[r2SCAN] orthorhombic titanium aluminide in Cmcm: magnetic moment per atom = 0.00 μB/atom
[r2SCAN] BaB5C in P4mm: magnetic moment per atom = 0.00 μB/atom